Task: estimate the r2SCAN result for Al-doped CdTe (F-43m, 4.5×10²⁰ cm⁻³, 3.12% of Cd sites substituted) (periodic array of neutral dopants, at the undoped r2SCAN+rVV10 lattice, no spin-orbit coupling) (remark: not checked against measurements).
Answer: shift of the valence band maximum on doping, referenced to the host atomic cores -0.059 eV, valence-band-edge spectral weight after doping 97 %, Al share of the VB edge 0.1 %, CBM shift upon doping, with host-core alignment -0.080 eV, band-unfolding weight of the CBM state 98 % and atom-projected weight of Al at the conduction band edge EC 2.3 %

Q: What does LAK on r2SCAN geometries give for an In atom (bonded to 5 O; 3.45 Å from the defect) at an O vacancy holding two H (charge 0; as two H on metals; the missing O was bonded to 3 In; nearest metals In at 1.9 Å, In at 2.1 Å, In at 2.3 Å, In at 3.1 Å and Ga at 3.4 Å) in non-crystalline In–Ga–Zn oxide with [In]:[Ga]:[Zn] = 2:1:1 (remark: such values missed their lab check, which had only other elements; a learned potential made the glass)?
A: The ¹¹⁵In NMR quadrupolar coupling parameter C_Q is -204 MHz.

Task: estimate the DD-RSH-CAM result for a Bi-for-Al substitution in InAl3As4 (space group P-43m) (an ordered alloy) (remark: spin-orbit coupling matters here, and is left out).
Answer: (+1/+2) CTL above the VBM 0.53 eV, (+1/+2) CTL below the CBM 1.73 eV, (0/+1) CTL above the VBM 1.02 eV and (0/+1) CTL below the CBM 1.23 eV

Q: What does r2SCAN on PBEsol geometries give for amorphous Ni3Al (melt-quenched, begun with parallel moments) (remark: this functional tends to overestimate metals' moments; a learned potential made the glass)?
A: The mean magnitude of the local magnetic moments is 0.13 μ_B and the maximum local moment size is 0.55 μ_B.